Compound, System, Method, Remark, Desorption energy of the gas-phase product [eV]
SiO2(101) surface in the α-cristobalite phase with a silanol number of 4.9 OH/nm² (single silanols), "etch step (*O)3SiF + H2O(g) + H2O(g) → (*O)2SiF(OH) + *OH + H2O(g) (H2O breaking the Si-O back bond, with a second H2O as the proton's relay), computational cell spanning 1.63 nm² in the surface plane", HSE06-D3(BJ)//r²SCAN+rVV10 with a CCSD(T) cluster correction, not checked against measurements; a better way to the gas may need less, 0.38